{"formula": "tetragonal TaRh2Al5", "sg": "I4/mmm, #139", "xc": "MS-PBEl", "calculated energy gap [eV]": 0.00}
{"formula": "tetragonal Fe5Ga2Ge", "sg": "I4/mmm, #139", "case": "same cell size and shape as Fe5Si2Ge", "xc": "PBEsol", "N(E) within ~0.2 eV of EF [states/eV per atom]": 0.855, "spin polarization near the Fermi level [%]": -34.94, "largest local spin magnetic moment μ_spin [μ_B]": 2.189}
{"formula": "orthorhombic ZrV2S", "sg": "Cmcm, #63", "case": "same cell size and shape as ZrTi2S", "xc": "r2SCAN", "bulk modulus B0 [GPa]": 107}
{"formula": "cubic Mn3Ge", "sg": "Pm-3m, #221", "case": "uniaxial strain ε = -1.5% along [001]", "experiment": "unstrained Mn3Ge (hexagonal, P63/mmc): ordered moment 2 μB (for Mn, neutron diffraction)", "xc": "r2SCAN", "N(E) within ~0.2 eV of EF [states/eV per atom]": 0.630, "average Fermi velocity [10⁵ m/s]": 2.558, "spin polarization near the Fermi level [%]": -33.22, "largest local spin magnetic moment μ_spin [μ_B]": 3.070}
{"formula": "MgZn2Se3", "sg": "P-3m1", "xc": "r2SCAN", "mean atomic volume [Å^3/atom]": 19.4}
{"formula": "orthorhombic Au4CuGa", "sg": "Cmmm, #65", "xc": "PBEsol", "ΘD (elastic) [K]": 164.6}
{"formula": "trigonal ordered NbReS2.5Te1.5", "sg": "P3m1, #156", "case": "-2% isotropic strain within the (0001) plane", "xc": "r2SCAN+D3(BJ)", "mean atomic volume [Å^3/atom]": 20.1}
{"formula": "rhombohedral MnIr2Al4", "sg": "R-3m, #166", "xc": "SevenNet-0 (machine-learned potential)", "elastic stiffness coefficient c44 [GPa]": 38.88, "polycrystalline Poisson's ratio ν (Hill average)": 0.377, "longitudinal wave velocity of the polycrystalline aggregate [km/s]": 5.169, "aggregate shear-wave velocity VS [km/s]": 2.299, "ΘD (elastic) [K]": 312.1}
{"formula": "Hg3PbTe4", "sg": "Pm-3m", "xc": "MACE-MPA-0 (machine-learned potential)", "ΔHf [eV atom⁻¹]": -0.12}
{"formula": "tetragonal HfTa2N", "sg": "P4/nmm, #129", "xc": "HSE06", "elastic stiffness coefficient c33 [GPa]": 389.4, "elastic stiffness coefficient c44 [GPa]": 103.0, "polycrystalline Poisson's ratio ν (Hill average)": 0.322, "longitudinal wave velocity of the polycrystalline aggregate [km/s]": 4.811, "aggregate shear-wave velocity VS [km/s]": 2.467, "ΘD (elastic) [K]": 332.5}
{"formula": "cubic CaZrIrAl", "sg": "F-43m, #216", "xc": "rSCAN", "ΔHf [eV atom⁻¹]": -0.54}
{"formula": "tetragonal AgSc2CSn", "sg": "P4/mmm, #123", "xc": "HSE06", "N(E) within ~0.2 eV of EF [states/eV per atom]": 0.259}
{"formula": "orthorhombic PbVS3", "sg": "Cmc2_1, #36", "case": "ferromagnetic (001) sheets with alternating magnetization", "xc": "PBEsol+SOC", "largest local spin magnetic moment μ_spin [μ_B]": 0.686, "max. abs. orbital moment on a single atom [μ_B]": 0.009, "energy relative to the ferromagnetically initialized configuration [meV per V atom]": 14.81}
{"formula": "Ca2MgNi4Al3", "sg": "P-4m2", "case": "+1.6% uniaxial strain along [001], other dimensions held", "xc": "WC", "remark": "doubtful", "N(E) within ~0.2 eV of EF [states/eV per atom]": 0.602}
{"formula": "rhombohedral Ag2SnCl6", "sg": "R-3, #148", "case": "-2% isotropic strain within the (0001) plane", "xc": "rev-vdW-DF2", "remark": "doubtful", "hole conductivity effective mass (directional harmonic mean) [mₑ]": 1.800}
{"formula": "rhombohedral LiLaTe2", "sg": "R-3m, #166", "xc": "MACE-MPA-0+D3(BJ) (machine-learned potential)", "mean atomic volume [Å^3/atom]": 29.9}